At the PBEsol level, MgZn5O6 (P3m1, No. 156) (+3% strain applied along the [1-100] axis) shows an a of 3.310 Å, a unit-cell parameter c of 15.44 Å, a theoretical density of 5.180 g/cc, an average nearest-neighbor distance of 1.979 Å, a shortest Mg–neighbor distance in the first coordination shell of 1.968 Å and a maximum first-shell Mg–neighbour separation r_max of 1.988 Å.